amorphous InGaZnO₄ (a-InGaZnO₄), O atom (bonded to 2 In and 1 Ga; 1.77 Å from the defect) at an O vacancy holding one H (charge -1; as H on metal; the missing O was bonded to 3 In; nearest metals In at 1.9 Å, In at 2.0 Å, In at 2.2 Å, Zn at 3.0 Å and In at 3.1 Å) by r2SCAN meta-GGA (remark: such values missed their lab check; a learned potential made the glass; it may ionize in a larger cell; metals trap two of the electrons, and in HSE06 such forms are almost never as stable as charge +1) → ¹⁷O quadrupolar coupling constant C_Q -3.83 MHz, quadrupolar asymmetry parameter ηQ 0.71